Simulation summary

| Compound | Symmetry | Case | Functional | Remark | Result |
|---|---|---|---|---|---|
| non-crystalline InGaZnO$_4$ formed by cooling at 3 kelvin per picosecond | - | O atom (bonded to 2 In and 2 Zn; 2.58 Å from the defect) at interstitial H (charge -1; as H on metal; nearest metals Zn at 1.6 Å, Zn at 1.9 Å, In at 2.5 Å, Zn at 2.7 Å and In at 2.8 Å) | HSE06 on r2SCAN geometries | such values missed their lab check; a learned potential made the glass; usually not the lowest form at this charge; includes a lasting rearrangement of the glass | ¹⁷O quadrupolar coupling constant C_Q -2.26 MHz |
| wurtzite AlN | P63mc | Si on N's site, charge +1, spin 1, about Cs symmetry, nucleus: N with 4 Al at 1.88 to 1.91 Å, 3.25 Å from the atom with the most spin | DD-PBE0 on HSE06 geometries | - | isotropic hyperfine parameter A$_{iso}$ of ¹⁴N 3.61 MHz; ¹⁴N dipolar HFCC A$_{dip}$ (A∥ = A$_{iso}$ + 2A_dip) 1.10 MHz; ¹⁴N nuclear quadrupole coupling constant 0.34 MHz; Voronoi spin population of the atom 0.042 electrons |
| ligand-exchange pathway from WF$_6$ + SiH$_2$I$_2$ to WF$_5$I + SiH$_2$FI in the gas phase | - | - | r2SCAN-D4//ωB97X-D3(BJ) | not checked against measurements | enthalpy of reaction at 298 K 2.9 kJ mol⁻¹ |
| CsCl-type RuAl Σ3 (112)[1-10] symmetric tilt boundary with S replacing Al | - | 1.15 solute atoms/nm² | DFT-PBEsol | not checked against measurements | E$_{seg}$ (best site, relative to the matching site in bulk RuAl, negative if bound) -0.25 eV |